Calculations on an In atom (bonded to 5 O; 3.53 Å from the defect) at interstitial H (charge +1; as a hydroxyl; nearest metals In at 2.6 Å, In at 2.6 Å, Ga at 2.8 Å, Zn at 3.4 Å and In at 3.5 Å) in reduced-density amorphous InGaZnO4 (ρ = 4.75 g cm⁻³) with r2SCAN meta-GGA (remark: such values missed their lab check, which had only other elements; a learned potential made the glass) yield a ¹¹⁵In nuclear quadrupole coupling constant (C_Q) of -316 MHz and a quadrupole asymmetry parameter η of 0.85.